Computed values

H3PO4-assisted Si(NH2)2(OH)-NH2 + H2O reaction (aqueous Si–N cleavage, silicon nitride cluster model), associative attack at 1 molar etchant, with 3 more water molecules included explicitly; r²SCAN-D4/SMD//B3LYP-D4 (remark: this method missed its lab check; in ωB97M-V/SMD it lies below a neighboring minimum, so is no barrier from that side); Gibbs free energy of TS2 (2 H transfers) relative to the separated reactants at 25 °C: -31.9 kJ mol⁻¹
aqueous cleavage of the Si-O bond of Si(OH)2-O in the ring Si(OH)2O(Si(OH)2O)3 (a cluster model of SiO2) by HF with H3O⁺, with 3 extra water molecules treated explicitly, 1 mol L⁻¹ preassembled etchant, via an associative pathway; r²SCAN-D4/SMD//B3LYP-D4 (remark: this method missed its lab check; in ωB97M-V/SMD it lies below a neighboring minimum, so is no barrier from that side); Gibbs free energy of the second transition state (H transfer) relative to the separated reactants at 25 °C: 20.3 kJ mol⁻¹; relative Gibbs energy of TS4 (Si-O bond breaking, 25 °C, separated reactants set to zero): 32.3 kJ mol⁻¹